Simulation summary

rev-vdW-DF2 predicts that the reaction Ru(chd)(CO)3* → Ru(cyclo[CH2CHCHCHCHCH])(CO)3* + H* on Ru(10-15) precovered with 5.9 O per nm² (1.69 nm² cell, chd: 1,3-cyclohexadiene) (remark: this method missed its lab check on clean surfaces' barriers; a ligand is bound by another atom than usual; the layer rearranges into a higher form than its reference, and a lower one may exist; an adsorbed state may be short-lived; the search may have missed a lower arrangement of the layer) has an activation energy from the adsorbed reactant of 1.23 eV.
rev-vdW-DF2 gives *CH3CH2I → *C2H5 + *I on CO*-precovered Rh(111), 9.9 CO* nm⁻² (surface cell area 1.01 nm²) (remark: this method missed its lab check on clean surfaces' barriers) an activation energy from the adsorbed reactant of 0.88 eV, an activation energy of the reverse reaction from the separately adsorbed products of 0.97 eV and an ETS(covered) − ETS(clean), both relative to the gas phase of 0.95 eV.